Task: estimate the DFT-r2SCAN result for ordered TiGe1.5Si0.5 (C2221) (remark: +1.46 eV on another face).
Answer: difference in adsorption energies (H minus Cl) at the r²SCAN level 1.72 eV